Simulation summary

rev-vdW-DF2 gives atomic H adsorbed on Rh(111) precovered with 7.9 CO per nm² (1.01 nm² cell) a shortest bond from adsorbate H to surface Rh of 1.83 Å.
rev-vdW-DF2 gives SiHCl3 on Si-terminated MnP-type RhSi(011), axes b < a < c a shortest bond from adsorbate H to surface Rh of 1.98 Å, a longest Cl-Si bond length within the adsorbate of 2.05 Å and a Si-H bond length within the adsorbate of 1.51 Å.